Calculated properties

With HSE06, we obtain for Pt substituting for Rh (next to 6 Rh and 6 Sn) in Rh5Sn3 in Cmmm (1 in 20) a density of states within about 0.4 eV of the Fermi energy of 0.331 states/eV per atom. Calculations on Cd_Al in V6AlSn in Pm-3 (substituted fraction x = 1/4) with r2SCAN+SOC yield a density of states within about 0.4 eV of the Fermi energy of 1.271 states/eV per atom. Calculations on a neutral Ca-on-Ag antisite (site 1 of 3) in SrCa2Ag9 in C2/m (36-atom cell) with HSE06 yield a density of states within about 0.4 eV of the Fermi energy of 0.370 states/eV per atom. Calculations on Ca2IrNi4Sb3 in C222 with LDA yield a density of states within about 0.4 eV of the Fermi energy of 0.857 states/eV per atom. With PBEsol, we obtain for Li substituting for Fe in Fe3Ge in Pm-3m (1 in 24) a density of states within about 0.4 eV of the Fermi energy of 0.885 states/eV per atom, a spin polarisation near the Fermi level of -50.92 %, a net spin magnetic moment per cell of 47.13 Bohr magnetons and a maximum site-projected spin moment of 2.172 Bohr magnetons. With HSE06, we obtain for Al_Pt in Pt6Pd2B in Fm-3m (substituted fraction x = 1/24) a density of states within about 0.4 eV of the Fermi energy of 0.784 states/eV per atom. With OFR2, we obtain for Ge_Pt (q = 0) (5-fold site) in Ba2Pt3CuGe4 in P-4m2 (simulation box of 30 atoms) a density of states within about 0.4 eV of the Fermi energy of 0.485 states/eV per atom. Calculations on Ga_Al (site 4 of 5) in Ag2Cu5Al5 in P3m1 (x_Ga = 20%) with HSE12s yield a density of states within about 0.4 eV of the Fermi energy of 0.261 states/eV per atom. Calculations on Pd_Al (site 3 of 3) in MoAl5 in P6322 (substituted fraction x = 1/40) with optB88-vdW yield a density of states within about 0.4 eV of the Fermi energy of 0.257 states/eV per atom. Calculations on TiMo11 in Cmmm with vdW-DF3-opt1 yield a density of states within about 0.4 eV of the Fermi energy of 0.593 states/eV per atom. Calculations on S_B (next to 2 B) in W3RhB3 in Cmcm (substituted fraction x = 1/18) with r2SCAN yield a density of states within about 0.4 eV of the Fermi energy of 0.372 states/eV per atom. With HSE06, we obtain for In2GaSb3 in C2/m a density of states within about 0.4 eV of the Fermi energy of 0.304 states/eV per atom. Calculations on Y3IrO7 in C2221 with PBEsol (remark: not the ground state) yield a density of states within about 0.4 eV of the Fermi energy of 0.370 states/eV per atom and a maximum site-projected spin moment of 1.091 Bohr magnetons. With r2SCAN, we obtain for a neutral C vacancy (next to 2 Mo, 2 Ta and 2 W) in TaW2Mo3C3 in Cm (27-atom cell) a density of states within about 0.4 eV of the Fermi energy of 0.441 states/eV per atom. Calculations on As_P in La3Rh9P2 in P-3m1 (substituted fraction x = 1/4) with PBEsol yield a density of states within about 0.4 eV of the Fermi energy of 0.600 states/eV per atom. With r2SCAN+rVV10, we obtain for Va_Sc (q = 0) (next to 5 Al, 7 Fe and 4 Sc) in ScFeAl in Amm2 (simulation box of 36 atoms) a density of states within about 0.4 eV of the Fermi energy of 0.671 states/eV per atom, a spin polarisation near the Fermi level of -31.36 %, a net spin magnetic moment per cell of 21.71 Bohr magnetons and a maximum site-projected spin moment of 2.590 Bohr magnetons. With PBEsol, we obtain for S_As in ordered In0.75Al0.25As0.25Sb0.75 in P3m1 (substituted fraction x = 1/4) a density of states within about 0.4 eV of the Fermi energy of 0.111 states/eV per atom. With HSE06, we obtain for Ca_i (q = 0) in CaAu6Ge2 in P4/mmm (simulation box of 36 atoms) a density of states within about 0.4 eV of the Fermi energy of 0.257 states/eV per atom. With r2SCAN, we obtain for Ti3W2Rh in P4/mmm a density of states within about 0.4 eV of the Fermi energy of 0.939 states/eV per atom. Calculations on CrV2S4 in P-1 with r2SCAN (remark: doubtful: the cells may be in different spin or electronic states, so their differences needn't come from the stated change) yield a density of states within about 0.4 eV of the Fermi energy of 0.428 states/eV per atom. With HISS, we obtain for Pd5Al6 in C2/m a density of states within about 0.4 eV of the Fermi energy of 0.241 states/eV per atom. Calculations on Ti5CrN6 in C2/m with PBEsol (remark: not the ground state) yield a density of states within about 0.4 eV of the Fermi energy of 0.498 states/eV per atom, a spin polarisation near the Fermi level of 14.45 %, a Hill-averaged shear modulus G_H of 185.3 GPa, an aggregate Young's modulus Y (VRH) of 457.7 GPa, a maximum site-projected spin moment of 1.770 Bohr magnetons and a ν (Hill average) of 0.235. Calculations on Pt_Pd in ScPd2Zn3 in P6/mmm (x_Pt = 25%) with LDA yield a density of states within about 0.4 eV of the Fermi energy of 0.541 states/eV per atom. With PBEsol, we obtain for MnFe2Co2Ni7 in P4/mmm a density of states within about 0.4 eV of the Fermi energy of 0.948 states/eV per atom, a spin polarisation near the Fermi level of -20.32 % and a maximum site-projected spin moment of 3.113 Bohr magnetons. With r2SCAN+D3(BJ), we obtain for Rh3GeBi2 in Cmc21 a density of states within about 0.4 eV of the Fermi energy of 0.495 states/eV per atom. With HISS, we obtain for Sc3NiAu2 in P-3m1 a density of states within about 0.4 eV of the Fermi energy of 0.495 states/eV per atom. With LDA, we obtain for Pb_Nb in Cr3Si-type Nb3Pt (x_Pb = 16.7%) a density of states within about 0.4 eV of the Fermi energy of 0.890 states/eV per atom. Calculations on IrB3 in P-6m2 with r2SCAN yield a density of states within about 0.4 eV of the Fermi energy of 0.406 states/eV per atom. With r2SCAN, we obtain for Ge_i (q = 0) in LaPt4Ge12 in Im-3 (simulation box of 34 atoms) a density of states within about 0.4 eV of the Fermi energy of 0.344 states/eV per atom. With r2SCAN+SOC, we obtain for Ti3CrAl2C2 in P3m1 a density of states within about 0.4 eV of the Fermi energy of 0.468 states/eV per atom. With HSE06, we obtain for Hf_Pu in plutonium trihydride in P63/mmc (substituted fraction x = 1/6) a density of states within about 0.4 eV of the Fermi energy of 0.073 states/eV per atom, a spin polarisation near the Fermi level of 15.95 %, a net spin magnetic moment per cell of 25.16 Bohr magnetons and a maximum site-projected spin moment of 4.222 Bohr magnetons. With BEEF-vdW, we obtain for In substituting for Zn in Ni4Cu3Zn in I4/mmm (1 in 4) a density of states within about 0.4 eV of the Fermi energy of 1.084 states/eV per atom.